Computed values

formula & space group & system & method & result \\
\hline
La2YScSe6 & P21/c & - & r2SCAN+rVV10 and r2SCAN & strongest infrared line 155 cm-1; strongest infrared line's intensity 710 km/mol; total infrared intensity 4313 km/mol; highest polar longitudinal frequency 277 cm-1 \\
ZnTi3N & Cmcm & - & DFT-r2SCAN & rms displacement at 298 K (N, a) 0.061 Å; rms displacement at 298 K (N, b) 0.067 Å; rms displacement at 298 K (N, c) 0.063 Å \\
AlLiB2O5 & C2/c & - & DFT-r2SCAN & strongest infrared line 1414 cm-1; strongest infrared line's intensity 1843 km/mol; total infrared intensity 6837 km/mol; highest polar longitudinal frequency 1563 cm-1 \\
Pd3Zr3Mg2 & P6_3/mcm & - & DFT-r2SCAN & plasma energy (a) 2.5 eV; plasma energy (c) 3.4 eV \\
Ho(OH)2Cl & P21/m & at 300 K & r2SCAN+rVV10 & median free path (heat carriers) 27 nm; median speed (heat carriers) 2.4 km/s; median lifetime (heat carriers) 10 ps \\
sodium triniobate & Pmmn & - & DFT-r2SCAN & highest polar longitudinal frequency 1003 cm-1 \\
carlfriesite (CaTe3O8) & - & at 300 kelvin & DFT-r2SCAN & frequency below which heat is carried in 100 nm grains (50%) 67 cm-1; frequency below which heat is carried in 100 nm grains (90%) 245 cm-1 \\
ruthenium tetracarbonyl & Ibam & - & r2SCAN and r2SCAN+rVV10 & static dielectric constant 6.4 \\